First-principles data

LAK on r2SCAN geometries gives the 3C polytype of SiC (F-43m) with beryllium substituting for 3.12% of the silicon at a dopant density of 1.5×10²¹ cm⁻³ (neutral dopants in a periodic supercell, lattice constants fixed at the undoped r2SCAN values, 3m site symmetry, without SOC) (remark: not checked against measurements; another form is close in energy, and other methods may prefer it) a shift on doping of the fourth-lowest level into which the valence band edge splits (minority spin) of 1.061 eV and a spectral weight of the fourth-lowest level into which the valence band edge splits (minority spin) of 10 %.